DFT results

r2SCAN+rVV10 predicts that a vacuum-separated HfO₂ (100) slab containing 6 cation planes and constructed from the antipolar orthorhombic structure (space group Pbca) (Miller indices referred to a 10.0 × 5.2 × 5.0 Å cell, under +3% biaxial strain, clean surfaces) (remark: not checked against measurements) has an in-plane stress along the cell's 5.19 Å edge (of the equally strained bulk crystal, positive if tensile) of 12.28 GPa, an in-plane stress perpendicular to the cell's 5.19 Å edge (of the equally strained bulk crystal, positive if tensile) of 13.20 GPa and an in-plane shear stress magnitude along the cell's 5.19 Å edge (of the equally strained bulk crystal) of 0.00 GPa. optB86b-vdW on r2SCAN geometries gives a neutral Si vacancy in NiSi in Pnma (remark: not checked against measurements) a formation energy (against bulk Si) of 1.74 eV. transition-state theory on rev-vdW-DF2//r2SCAN+rVV10 gives H2 adsorbed on methylated amorphous SiO₂ model of SiOCH (2.8 × 10¹⁴ Si-CH₃/cm², 1.4 × 10¹⁴ OH/cm²) following chemisorption by O-H* + MoOCl₄ → O-MoOCl₃* + HCl (1.45 nm² surface unit cell) (remark: not checked against measurements; one patch of a glass that a learned potential made; the reference surface relaxed to a lower form; the slab may have a lower form) a log10 of the rate constant of molecular desorption in s⁻¹ (150 °C) of 12.5, a log10 of the rate constant of molecular desorption in s⁻¹ (250 °C) of 12.5, a log10 of the rate constant of molecular desorption in s⁻¹ (350 °C) of 12.5 and a log10 of the rate constant of molecular desorption in s⁻¹ (450 °C) of 12.4. r2SCAN on r2SCAN+rVV10 geometries gives an F atom (in F3Si; bonded to Si, and to W of the surface; one of 2 alike) of reacted SiF4 (split into F3Si (on W) and F (on W)) on bare W(110) (coverage 0.88 per nm²) (remark: other products may be lower) a Bader charge of F (ground state) of -0.86 e, a Bader charge of F (with the core hole, counting its charge) of -0.10 e and an adsorbate's gain of Bader electrons with the core hole (which overstates the charge transfer) of 0.53. r2SCAN with semicore states gives a Zn atom (bonded to 4 O at 1.92 to 2.18 Å) in low-density a-InGaZnO₄ model with ρ = 5.24 g·cm⁻³ (defect-free quenched configuration #4) (remark: such values missed their lab check; a learned potential made the glass) a quadrupole coupling C_Q of ⁶⁷Zn of 32.2 MHz. r2SCAN with spin–orbit coupling + Boltzmann transport with a constant mean free path gives La3Al in Pm-3m (r2SCAN structure) (remark: the same calculation in r2SCAN missed its lab check; the lattice has imaginary phonons at 295 K in one or more functionals) an apparent carrier density from the size of the mean Hall coefficient at 295 K of 5.62 ×10²² cm⁻³ and a Hall mobility at 295 K per nm of mean free path of 0.940 cm²/(V s). r2SCAN+rVV10 predicts that the etch step (*Si)SiH2(OH) + H2O(g) → *SiH + SiH2(OH)2(g) (H2O breaking the last Si-Si back bond) on H-terminated Si(111) (one H per surface Si atom) (1.15 nm² supercell) has a zero-point correction to the activation barrier (from the adsorbed state) of -0.01 eV, a zero-point correction to the transition-state energy (relative to the separated reactants) of 0.07 eV, a zero-point correction to the adsorption energy before reaction of 0.07 eV and a zero-point correction to the reaction energy (from the separated reactants to the separated products) of 0.00 eV. harmonic transition-state theory on optB88-vdW//rev-vdW-DF2 gives the reaction Ni(CH3C(CH2)CH3)Cl* → NiCl* + CH3C(CH2)CH3* on Al/Ni-terminated NiAl(110) (remark: the same calculation in rev-vdW-DF2 missed its lab check on barriers; only an estimate, as no saddle converged) a log10 of the forward rate constant in s⁻¹ (200 °C) of -0.7, a log10 of the forward rate constant in s⁻¹ (300 °C) of 1.8, a log10 of the forward rate constant in s⁻¹ (400 °C) of 3.5 and a log10 of the backward rate constant in s⁻¹ (300 °C, per site at unit coverages) of 6.3.